Simulation summary

Compound, Space group, Functional, Result
Rh2NiTa, "P4/mmm, #123", r2SCAN, real relative permittivity (n² − k²) at 633 nm 23; absorptive part ε2 of the complex permittivity for 633 nm light 39
V2Nb2SrO11, "R-3m, #166", r2SCAN, Pugh ratio (K/G) 2.38; speed of longitudinal sound waves 6.39 km s⁻¹; vt 3.31 km s⁻¹; average sound speed v_avg 3.71 km s⁻¹; T_Debye 448 K; minimum lattice thermal conductivity 1.2 W/mK